DFT results

formula & symmetry & case & functional & remark & result \\
\hline
ordered Cd₀.₅Zn₀.₅O & P3m1 & V_O⁰ defect (site 4 of 6), 36-atom cell, from the pure elements & PBEsol & - & defect formation energy 3.87 eV \\
NiNb₂S₄Se₂ & - & Sb_S defect (next to 3 Nb) in a sheet, 1 in 12 & PET-OMAD-S (machine-learned potential) & - & substitution energy 1.74 eV \\
ordered TiMo₄Ge₁.₅Si₁.₅ & P1 & V_Ti⁰ defect, 32-atom cell & r2SCAN & - & mean outward shift of the defect site's first shell of neighbours -0.056 Å; largest shift of a host atom 0.222 Å \\
TiFe3C & Pm-3m & Nb substituting for Ti, 1 in 8 & PBEsol & - & substitution energy 0.64 eV \\
Ag₂SiSeTe₂ & Cm & Ga_Si defect, 1 in 6 & r2SCAN & - & lattice constant a 7.530 Å; lattice constant b 13.05 Å; lattice constant c 6.958 Å; mean distance from the doped site to its 4 nearest neighbours 2.543 Å; change in volume per atom 0.212 % \\
CaV2O5 & P21/m & - & HSE06 & - & calculated widest gap near the Fermi level 3.373 eV; calculated gap between filled and empty levels 3.373 eV; largest spin moment on one atom 0.774 μB \\
SrPtGa₆ & P4/mmm & V_Ga⁰ defect (9-fold site), 32-atom cell & PBEsol & - & density of states within about 0.4 eV of the Fermi level 0.333 states/eV per atom \\
Cs₂InCl₅ & I4mm & - & SG4 & - & volume 36.8 Å³/atom \\
ordered IrSbSe₀.₅S₀.₅ & P2₁ & - & HSE06 & - & mean distance from Se to its 4 nearest neighbours 2.536 Å; mean distance from S to its 4 nearest neighbours 2.491 Å \\
Cs2TlSb & P21/m & (010) surface, 4.7 Å film & r2SCAN & - & surface energy 0.18 J/m2 \\
TaTiVSnS₈ & P2/m & - & HSE06+D3(BJ) & - & net moment 0.17 μB/atom \\
VO₂ & - & (110) thin film, about 13 Å thick & PBEsol & - & work function 5.41 eV \\
CuAu-ordered CuInS₂ & P4̄m2 & Re_In defect, 1 in 8 & N12 & doubtful: it includes the strain energy of another functional's geometry & substitution energy 2.90 eV \\
SrPtZn(112̄0) surface & P6₃/mmc & 4.3 Å film & PBEsol & doubtful & density of states within about 0.2 eV of the Fermi level 0.285 states/eV per atom \\
ordered PbS₀.₇₅Se₀.₂₅ & Pmmm & - & GW (G0W0@r²SCAN) & - & calculated widest gap near the Fermi level 0.806 eV; calculated gap between filled and empty levels 0.806 eV \\
Ba₂Cu₂CoO₂S₂ & I4/mmm & Heᵢ⁰ defect, 36-atom cell & r2SCAN & - & largest shift of a host atom 0.435 Å \\